DFT results

With r2SCAN+rVV10, we obtain for Fm-3m Na2S(111) on Fm-3m Na2Te(111) a work of separation per unit area of 0.268 J m⁻², a shortest distance across the interface of 2.85 Å and an interfacial dipole energy of -0.766 eV.
Calculations on P-3m1 MgBr2(0001) on I4/m Ga2Te5(121), fit 2 with r2SCAN+rVV10 yield a work of separation per unit area of 0.187 J m⁻², a shortest distance across the interface of 3.69 Å and an interfacial dipole energy of -0.109 eV.
Calculations on Ca$_{4}$Ge$_{3}$Si (space group #25) with DFT-r2SCAN yield a formation energy per atom of -0.72 eV/atom.
Calculations on a film of CsCl-type HoRh (100) on cubic CaO (100) with r2SCAN+rVV10 yield a shortest distance across the interface of 2.16 Å and an interfacial dipole energy of 2.05 eV.
Calculations on a film of tetragonal Sr$_{2}$Nb$_{5}$O$_{9}$ (001) on B1 MgO (100) with r2SCAN+rVV10 (remark: this method failed a lab check: work of separation) yield a work of separation per unit area of 1.98 J m⁻².
Calculations on Ru/ZrO$_{2}$ with DFT-r2SCAN (remark: a learned potential made the glass) yield a workfunction of the detached gate metal of 4.56 eV and a rigid work of separation of 2.04 J m⁻².
With r2SCAN+rVV10, we obtain for a film of tetragonal MoSi$_{2}$ (110) on B3 AlSb (111)B, fit 3 (remark: this method failed a lab check: work of separation) a work of separation per unit area of 1.79 J m⁻².
Calculations on AlGaN (12.5% Al)/InGaN (37.5% In) (substrate: In$_{0.125}$Ga$_{0.875}$N(0001)) with HSE06 with spin–orbit coupling (remark: this method failed a lab check: barrier for holes) yield a barrier height for holes going from Al$_{0.125}$Ga$_{0.875}$N to In$_{0.375}$Ga$_{0.625}$N of -0.364 eV.
Calculations on a film of cubic Na$_{2}$S (111) on cubic CdTe (111)B, fit 2 with r2SCAN+rVV10 yield a work of separation per unit area of 0.685 J m⁻², a shortest distance across the interface of 2.64 Å and an interfacial dipole energy of -1.97 eV.
With DFT-r2SCAN, we obtain for MgVO$_{2}$ (space group #227) a modulus of rigidity (G) of 116 GPa and a modulus of elasticity of 286 GPa.
With r2SCAN+rVV10 with HSE06 band edges, we obtain for rutile-type IrO$_{2}$ (110)/cubic RbI (100) (remark: this method failed a lab check: a barrier's change between two metals on one substrate) a Φ$_{Bn}$ of 2.50 eV and a Φ$_{Bp}$ of 2.11 eV.
With HSE06 with spin–orbit coupling, we obtain for Si$_{0.40625}$Ge$_{0.53125}$Sn$_{0.0625}$/SiGe (18.75% Ge) (substrate: Si$_{0.75}$Ge$_{0.25}$(001)) a barrier height for electrons going from Si$_{0.40625}$Ge$_{0.53125}$Sn$_{0.0625}$ to Si$_{0.8125}$Ge$_{0.1875}$ of -0.179 eV, a barrier height for holes going from Si$_{0.40625}$Ge$_{0.53125}$Sn$_{0.0625}$ to Si$_{0.8125}$Ge$_{0.1875}$ of 0.554 eV, a calculated bandgap of Si$_{0.40625}$Ge$_{0.53125}$Sn$_{0.0625}$ of 0.632 eV and a calculated bandgap of Si$_{0.8125}$Ge$_{0.1875}$ of 1.01 eV.
Calculations on Fm-3m Rh(100) on 4H SiC(10-10) with r2SCAN+rVV10 (remark: this method failed a lab check: work of separation) yield a work of separation per unit area of 3.99 J m⁻².
With DFT-r2SCAN, we obtain for a (100)-oriented surface of Hf$_{3}$P (space group #82) a surface energy per unit area of 2.11 J m⁻².
Calculations on a film of monoclinic As$_{2}$Te$_{3}$ (100) on antifluorite K$_{2}$Te (111) with r2SCAN+rVV10 yield a work of separation per unit area of 0.229 J m⁻², a shortest distance across the interface of 3.42 Å and an interfacial dipole energy of 0.900 eV.
Calculations on face-centered cubic Al (111)/hexagonal MgTe (11$\bar{2}$0) with r2SCAN+rVV10 with HSE06 band edges (remark: this method failed a lab check: a barrier's change between two metals on one substrate) yield a Φ$_{Bn}$ of 1.47 eV and a Φ$_{Bp}$ of 1.64 eV.